First-principles data

CdHgS2 [P3m1] by DFT (LDA) => atomic volume 24.2 Å3/atom
Ca4Sn2TeSe5 [C2/m] by DFT-PBEsol (remark: doubtful: it relaxed to a cell whose proportions differ from the given one's by over 8%) => CBM effective mass 0.22 m_0
ordered Ge0.3Si0.7 [R3m, rhombohedral] by DFT (LDA) (remark: doubtful: it includes the strain energy of another functional's geometry) => E_form 0.01 eV per atom
Ti3Mo5 [Cmmm] by DFT-HSE06 => computed E_gap 0.00 eV
Co2AsPO8 [P-1, triclinic] by HSE06+D3(BJ) => GH 67.28 GPa, Young's modulus E in the Hill approximation 164.4 GPa, largest normal-mode wavenumber at the simulation cell's Brillouin-zone center 805.0 cm^-1, ΔH_mix relative to CoAsO4 (C2/m) and CoPO4 (C2/m) 5.887 meV per atom, νH 0.222
HfTa3CN3 [P3m1, trigonal] by optB88-vdW => electronic DOS in a window of about ±0.2 eV centered on the Fermi energy 0.373 states/eV per atom
CsTaOBr2Cl2 [C2, monoclinic] by B3PW91 (remark: doubtful: it includes the strain energy of another functional's geometry) => ΔH_mix relative to CsTaOCl4 (C2) and CsTaOBr4 (C2) -1.796 meV per atom
Pb3MgS3Se [R3m, rhombohedral] by DFT-PBEsol => atomic volume 24.3 Å3/atom